DFT results

hexagonal Al72AuLa23 (P-6m2) by r²SCAN -> magnetic moment 0.00 μ_B/atom
CrB-type NiB by r²SCAN -> magnetic moment 0.00 μ_B/atom
triclinic Ir7FeSr24O48 (P-1) by r²SCAN (remark: the magnetic order is undecided) -> magnetic moment 0.01 μ_B/atom
ThCr2Si2-type Ni2CeAs2 by r²SCAN -> magnetic moment 0.00 μ_B/atom
triclinic Ba3Nb2O18P4 (P-1) by r²SCAN -> magnetic moment 0.00 μ_B/atom
Mn2VSbO6 (P21/c) by r2SCAN+U -> magnetic moment 0.00 μ_B/atom
orthorhombic FeAs3O6 (Cmc21) by r2SCAN+U (remark: the magnetic order is undecided) -> magnetic moment 0.50 μ_B/atom
Nd3BiO6 (Ia-3) by r²SCAN (remark: 4f moments left out) -> magnetic moment 0.00 μ_B/atom
ZnTiN2 (Pna21) by r2SCANh -> magnetic moment 0.00 μ_B/atom
triclinic Ru9CoMn3 (P1) by r²SCAN -> magnetic moment 0.00 μ_B/atom
rhombohedral Zn7SnO16 (R-3) by r2SCANh -> magnetic moment 0.00 μ_B/atom
monoclinic Ag9Cu (C2/m) by r²SCAN -> magnetic moment 0.00 μ_B/atom